First-principles data

With rev-vdW-DF2, we obtain for SiH₃F* → SiH₃* + F* on the Si-terminated NbSi₂(10-12) surface (remark: this method missed its lab check) an activation energy (Ea) relative to the adsorbed reactant state of 0.54 eV and an energy of the activated complex relative to the reactant in the gas phase of -0.46 eV.

With rev-vdW-DF2, we obtain for Co(NO)(a) → Co(a) + NO(a) on the CoAl(110) surface terminated by both Al and Co (remark: this method missed its lab check; the saddle has no imaginary mode on a rigid slab; an earlier saddle may be higher) an activation energy (Ea) relative to the adsorbed reactant state of 0.27 eV.